Calculated properties

Al in Fm-3m, interstitial phosphorus (P_{i}) diffusion, at the highest saddle for diffusion in three dimensions, P next to 4 Al; r2SCAN meta-GGA; vibrational energy ħω of P in the fixed host (lower of two modes across the path): 44 meV; vibrational energy ħω of P in the fixed host (higher of two modes across the path): 44 meV